Calculated properties

* beta-NiS: DFT (r2SCAN) average QTAIM atomic volume of Ni 10.1 Å³, average QTAIM atomic volume of S 17.6 Å³
* orthorhombic Ir3Ni3Mn2 (#47): DFT (r2SCAN) hyperbolic bandwidth 0.00 eV, average imaginary part of the interband relative permittivity (800–2500 nm) 65
* tetragonal VTiSr3O7 (#107): r2SCAN+U spacing between the uppermost valence band and the next one of like spin 1.73 eV
* V2FeNi9 (P4/mmm): DFT (r2SCAN) per-atom electron population of the occupied V(3d) states 3.9, band center ε_3d − E_F of occupied V states -2.90 eV, per-atom electron population of the occupied Fe(3d) states 6.5, band center ε_3d − E_F of occupied Fe states -4.04 eV, per-atom electron population of the occupied Ni(3d) states 8.8, band center ε_3d − E_F of occupied Ni states -2.51 eV
* tetragonal AuNb5Ta2 (#139): DFT (r2SCAN) optical dielectric constant (real part, 633 nm) -12, optical dielectric constant (imaginary part, 633 nm) 28
* monoclinic Cs4B2S5 (#8): r2SCAN+rVV10 electron band mass 0.82 mₑ
* monoclinic RuCuI6 (#12): r2SCAN+U+rVV10 per-atom electron population of the occupied Cu(3d) states 9.7, band center ε_3d − E_F of occupied Cu states -3.24 eV, per-atom electron population of the occupied Ru(4d) states 6.9, band center ε_4d − E_F of occupied Ru states -2.59 eV, per-atom electron population of the occupied I(5p) states 5.1, band center ε_5p − E_F of occupied I states -2.33 eV
* tetragonal Ir2RhYB (#123): DFT (r2SCAN) spectral reflectance R(λ) at 450 nm 54 %, spectral reflectance R(λ) at 550 nm 50 %, spectral reflectance R(λ) at 633 nm 52 %, spectral reflectance R(λ) at 650 nm 52 %
* rhombohedral RhSc6O12 (#148): DFT (r2SCAN) Pugh ratio (K/G) 2.55, longitudinal sound velocity v_L 7.76 km s⁻¹, transverse acoustic velocity 3.94 km s⁻¹, Debye sound velocity v_D 4.41 km s⁻¹, θ_D 587 K, lower limit of lattice thermal conductivity 1.7 W/(m K)
* CrNiSi (Pnma): DFT (r2SCAN) ρλ figure of merit along the worst transport axis 63.3 ×10⁻¹⁶ Ω m²
* C12H12F12 (P-1): r2SCAN+rVV10 effective mass of holes at 2° to the c-axis 4.0 mₑ, effective mass of holes at 2° to the ac-plane normal 36 mₑ
* monoclinic Zn2MgTeO6 (#15): r2SCAN shifted to the HSE06 gap photon energy at which the direct absorption coefficient reaches 1 μm⁻¹ 3.95 eV, calculated absorption onset energy minus bandgap 0.10 eV, photon energy at which the direct absorption coefficient reaches 10 μm⁻¹ 4.67 eV, α_direct at λ = 589 nm 0.00 per μm, theoretical maximum power conversion efficiency of a 0.5 μm thick solar cell from direct absorption 0.0 %